Calculations on BiHgF6 (space group Fm-3m) with r2SCAN meta-GGA yield a formation energy of -1.95 eV/atom. With r²SCAN+U, we obtain for Li4Rb2O3 (space group C2/m, #12) a formation energy of -1.66 eV/atom. With r2SCAN meta-GGA, we obtain for AgHCl3 (space group Pnma, #62) a formation energy of -0.52 eV/atom. With r2SCAN meta-GGA, we obtain for CuS (space group R-3m, #166) a formation energy of -0.24 eV/atom. In the lab, CuS (covellite, P63/mmc) shows a formation enthalpy of -53.1 kJ/mol (298.15 K). Calculations on Fe2YO6 (space group P-31m, #162) with r²SCAN+U yield a formation energy of -1.93 eV/atom. Calculations on GaMn2CsO6 (space group Cmcm, #63) with r²SCAN+U yield a formation energy of -2.02 eV/atom. Calculations on elpasolite AlLiNa2H6 with r2SCAN meta-GGA yield a formation energy of -0.30 eV/atom. Calculations on Th3BiSe4Cl (space group Pm, #6) with HSEsol yield a formation energy of -1.80 eV/atom. Calculations on InRh2Zr2 (space group P4/mbm, #127) with r2SCAN meta-GGA yield a formation energy of -0.79 eV/atom. Calculations on BaBOF3 (space group Cc, #9) with DFT (PBE) yield a formation energy of -3.29 eV/atom. Calculations on Li4SiO4 (space group I41/amd) with HSE06 hybrid DFT yield a formation energy of -2.34 eV/atom. Measurements on Li4SiO4 (P21/m) find a formation enthalpy of -543.2 kcal/mol (single crystal, 298 K). Calculations on Na2CeO3 (space group C2/m) with r2SCAN meta-GGA yield a formation energy of -2.67 eV/atom. With r²SCAN+rVV10, we obtain for CdPbSe2 (space group R-3m, #166) a formation energy of -0.66 eV/atom. Calculations on Co4Se3S5 (space group R3) with r²SCAN+rVV10 yield a formation energy of -0.43 eV/atom. With r2SCAN meta-GGA, we obtain for CuCo(CO3)2 (space group P21/c) a formation energy of -1.27 eV/atom. With HSE06 hybrid DFT, we obtain for CuRbO (space group Cmcm, #63) a formation energy of -0.98 eV/atom.